| Formula | Space group | Case | Theory | Remark | Result |
|---|---|---|---|---|---|
| NbP2 | C2/m | (010) facet, 4.9 Å film | r2SCAN | - | mean nearest-neighbor separation 2.380 angstrom; separation of the film's two opposite outermost atomic planes 3.326 angstrom; minimum interatomic distance 2.141 angstrom |
| VSbRh6 | P4/mmm | - | PBEsol | - | atomic volume 14 Å³/atom |
| Zr2Sn | I4/mmm | neutral Zr interstitial (Zr(i)), 27-atom cell, Sn-rich | GAM | doubtful: it includes the strain energy of another functional's geometry | defect formation enthalpy ΔH_f 7.1 eV |
| VOF | P41212 | (001) facet, 9.1 Å film | PBEsol | - | electronic density of states near the Fermi level (within about 0.2 eV) 0.493 states/eV per atom; spin polarisation in the vicinity of the Fermi level 100 %; largest local magnetic moment (spin contribution) 1.605 μB |
| Pt5Zn6 | Immm | neutral Pt-on-Zn antisite (12-fold site), 33-atom cell | r2SCAN | - | average nearest-neighbor outward relaxation at the defect site 0.011 angstrom; maximum host-atom displacement 0.176 angstrom |
| Al5PNAsSb2 | Cm | - | MN12-SX | - | calculated band gap 0.0 eV |
| ordered Ga0.25Al0.75Sb | P3m1 | - | HSE06 | - | calculated widest gap in the density of states around E_F 1.124 eV; calculated electronic gap between occupied and empty levels 1.124 eV |
| A15 Ta3Au | - | Sc on the Ta site (ScTa), 16.7% Sc | r2SCAN | - | electronic density of states near the Fermi level (within about 0.4 eV) 0.805 states/eV per atom |
| CrNiP | P-62m | neutral vacancy on the P sublattice (VP) (3-fold site), 27-atom cell | PBEsol | - | electronic density of states near the Fermi level (within about 0.4 eV) 0.974 states/eV per atom; spin polarisation in the vicinity of the Fermi level 2.01 %; net spin magnetization integrated over the cell 11.82 μB; largest local magnetic moment (spin contribution) 1.571 μB |
| InAl3As3Sb | R3m | (11-20) facet, 10.4 Å film | WC | doubtful: it includes the strain energy of another functional's geometry | specific surface energy 0.7 J m-2 |
| CdZn5O6 | C222 | neutral vacancy on the Zn sublattice (VZn) (site 2 of 3), 24-atom cell | HSE06 | - | calculated widest gap in the density of states around E_F 0.872 eV; calculated electronic gap between occupied and empty levels 0.843 eV; net spin magnetization integrated over the cell 2 μB; largest local magnetic moment (spin contribution) 0.465 μB |
| HfTi4N5 | I4/mmm | - | TM | - | calculated band gap 0.0 eV |